Computed values

According to PBE0@PBE, a neutral zirconium-site vacancy in anatase-type zirconium dioxide (#141) (30-atom cell) has a calculated widest DOS gap near the Fermi level EF of 3.564 eV, a calculated energy separation between the highest filled and lowest empty states of 2.583 eV, a total magnetization of the cell of 4 Bohr magnetons and a maximum atom-resolved spin moment of 0.379 Bohr magnetons. When undoped ZrO2 (phase not stated) is measured, the band gap is 5.8 eV.
According to GGA-PBE, a (110) slab of FeTi2S2Se2 (#12) (9.7 Å film) (remark: doubtful) has a density of states at the Fermi level of 0.822 states/eV per atom.